| Crystal | Space group | Case | Theory | Remark | Result |
|---|---|---|---|---|---|
| Pd4Au3(010) surface | Immm | 7.9 Å thick layer | r²SCAN | - | mean distance to the nearest neighbour 2.800 Å; distance between the film's outermost nuclei 6.108 Å; shortest distance between two atoms 2.769 Å |
| TiCu4 | Pnma | (100) surface, 6.7 Å film | PBEsol | - | work function 4.42 eV |
| tin sesquioxide | C2/m | V_O^{0} (site 1 of 3), 30-atom host supercell, O-rich regime | HSE06+D3(BJ) | doubtful: it includes the strain energy of another functional's geometry | defect formation energy 4.19 eV |
| Na2TlInS4 | P2/m | Se_S (next to 2 In, 3 Na and 1 Tl), on 1 of 16 sublattice sites | PBEsol | - | calculated widest gap near the Fermi level 0.692 eV; calculated gap between filled and empty levels 0.692 eV |
| Pt13Ag3 | P-6m2 | V_Ag^{0} (site 1 of 2), 48-site supercell | r2SCAN+rVV10+SOC | - | density of states within about 0.4 eV of the Fermi level 1.016 states/eV per atom |
| Y6S3Te2Se4 | P1 | - | r2SCAN+rVV10 | doubtful: it includes the strain energy of another functional's geometry | energy of mixing from Y2SSe2 and Y2STe2 in the R3m structure 13.50 meV/atom |
| YRh2B2C(100) surface | I4/mmm | 9.4 Å thick layer | r²SCAN | - | mean distance to the nearest neighbour 1.885 Å; distance between the film's outermost nuclei 7.611 Å; shortest distance between two atoms 1.452 Å |
| Pd8AgZn2 | - | (010) slab, film thickness ~10 Å, plane indexed on the ordered lattice | r²SCAN | - | density of states within about 0.2 eV of the Fermi level 0.933 states/eV per atom |